compound; system; theory; remark; lowest principal value of the force dipole tensor at defect charge q = +1, Fermi level at the top of the valence band (positive when it dilates the crystal) [eV]; intermediate principal value of the force dipole tensor (elastic dipole, positive for dilation of the crystal) in the +1 charge state, EF at the valence band top [eV]; highest principal component of the elastic dipole tensor, P_max (charge state +1, Fermi level at the valence band maximum, positive for expansion of the host) [eV]
m-HfO2; Fe interstitial, in its lowest form at each charge; r2SCAN; "the supercell may bias an open shell's anisotropy; not checked against measurements"; 1.8; 9.0; 14.0